Compound & System & Method & Remark & Result \\
\hline
gaseous SnMe3 & name: trimethyltin & G0W0@ωB97X-D3(BJ)//ωB97X-D3(BJ) & not checked against measurements & binding energy of occupied level 7 (counted from the highest, with levels of like energy grouped) 14.9 eV; binding energy of occupied level 8 (counted from the highest, with levels of like energy grouped) 21.8 eV; binding energy of occupied level 9 (counted from the highest, with levels of like energy grouped) 22.3 eV \\
gaseous NbF4(NCO) & name: tetrafluoro(isocyanato)niobium & G0W0@ωB97X-D3(BJ)//ωB97X-D3(BJ) & not checked against measurements & binding energy of occupied level 7 (counted from the highest, with levels of like energy grouped) 17.0 eV; binding energy of occupied level 8 (counted from the highest, with levels of like energy grouped) 17.2 eV; binding energy of occupied level 9 (counted from the highest, with levels of like energy grouped) 17.3 eV; binding energy of occupied level 10 (counted from the highest, with levels of like energy grouped) 17.4 eV; binding energy of occupied level 11 (counted from the highest, with levels of like energy grouped) 17.8 eV; binding energy of occupied level 12 (counted from the highest, with levels of like energy grouped) 18.1 eV \\
gaseous SiHMe3 & name: trimethylsilane & G0W0@ωB97X-D3(BJ)//ωB97X-D3(BJ) & - & binding energy of occupied level 7 (counted from the highest, with levels of like energy grouped) 16.3 eV \\
gaseous La(OH)3 & name: trihydroxolanthanum & G0W0@ωB97X-D3(BJ)//ωB97X-D3(BJ) & not checked against measurements & binding energy of occupied level 7 (counted from the highest, with levels of like energy grouped) 25.6 eV; binding energy of occupied level 8 (counted from the highest, with levels of like energy grouped) 28.8 eV; binding energy of occupied level 9 (counted from the highest, with levels of like energy grouped) 29.5 eV \\
gaseous ZrCl4(NH3) & name: amminetetrachlorozirconium & G0W0@ωB97X-D3(BJ)//ωB97X-D3(BJ) & not checked against measurements & binding energy of occupied level 7 (counted from the highest, with levels of like energy grouped) 13.0 eV; binding energy of occupied level 8 (counted from the highest, with levels of like energy grouped) 13.3 eV; binding energy of occupied level 9 (counted from the highest, with levels of like energy grouped) 14.5 eV; binding energy of occupied level 10 (counted from the highest, with levels of like energy grouped) 18.6 eV; binding energy of occupied level 11 (counted from the highest, with levels of like energy grouped) 24.2 eV; binding energy of occupied level 12 (counted from the highest, with levels of like energy grouped) 24.5 eV \\
gaseous HfCl4(C2H4) & name: tetrachloro(ethylene)hafnium & G0W0@ωB97X-D3(BJ)//ωB97X-D3(BJ) & not checked against measurements & binding energy of occupied level 7 (counted from the highest, with levels of like energy grouped) 14.1 eV; binding energy of occupied level 8 (counted from the highest, with levels of like energy grouped) 14.1 eV; binding energy of occupied level 9 (counted from the highest, with levels of like energy grouped) 15.9 eV; binding energy of occupied level 10 (counted from the highest, with levels of like energy grouped) 17.4 eV; binding energy of occupied level 11 (counted from the highest, with levels of like energy grouped) 20.6 eV; binding energy of occupied level 12 (counted from the highest, with levels of like energy grouped) 24.5 eV \\
gaseous Si(NH2)(OMe)3 & name: aminotrimethoxysilane & G0W0@ωB97X-D3(BJ)//ωB97X-D3(BJ) & - & binding energy of occupied level 7 (counted from the highest, with levels of like energy grouped) 14.6 eV; binding energy of occupied level 8 (counted from the highest, with levels of like energy grouped) 15.1 eV; binding energy of occupied level 9 (counted from the highest, with levels of like energy grouped) 15.1 eV; binding energy of occupied level 10 (counted from the highest, with levels of like energy grouped) 15.5 eV; binding energy of occupied level 11 (counted from the highest, with levels of like energy grouped) 15.7 eV; binding energy of occupied level 12 (counted from the highest, with levels of like energy grouped) 16.2 eV \\
gaseous WOCl4(py) & name: tetrachlorooxo(pyridine)tungsten & G0W0@ωB97X-D3(BJ)//ωB97X-D3(BJ) & not checked against measurements & binding energy of occupied level 7 (counted from the highest, with levels of like energy grouped) 11.5 eV; binding energy of occupied level 8 (counted from the highest, with levels of like energy grouped) 11.7 eV; binding energy of occupied level 9 (counted from the highest, with levels of like energy grouped) 12.2 eV; binding energy of occupied level 10 (counted from the highest, with levels of like energy grouped) 12.8 eV; binding energy of occupied level 11 (counted from the highest, with levels of like energy grouped) 13.6 eV; binding energy of occupied level 12 (counted from the highest, with levels of like energy grouped) 13.9 eV \\